Simulation summary

According to HISS, the (1 1 0) face of tetragonal Ga₂GeBi [I-42d, no. 122] (t_film = 8.5 Å) (remark: doubtful: it includes the strain energy of another functional's geometry) has a surface energy of 0.4 J m⁻².
According to MACE-MPA-0 (machine-learned potential), the (100) surface of Sr2NiO3Cl [P4/nmm] (5.7 Å film) has a surface energy of 0.8 J m⁻².